| crystal | symmetry | functional | specific heat at constant volume at 298 K [J/(g K)] |
|---|---|---|---|
| SrCr2O4 | Pmmn | r²SCAN+U | 0.513 |
| Rb2SeO4 | Pnma | r²SCAN | 0.444 |